DFT results

activated complex through which W(CH$_{3}$)$_{6}$ and SiH$_{2}$Cl$_{2}$ exchange ligands in the gas phase to form W(CH$_{3}$)$_{5}$Cl and SiH$_{2}$ClCH$_{3}$, singlet pathway by ωB97X-D3(BJ) -> W-C distance (breaking bond) 2.58 Å, W-C Mayer bond order (breaking bond) 0.43, Si-Cl distance (breaking bond) 2.17 Å, Si-Cl Mayer bond order (breaking bond) 0.78, W-Cl distance (forming bond) 2.60 Å, W-Cl Mayer bond order (forming bond) 0.52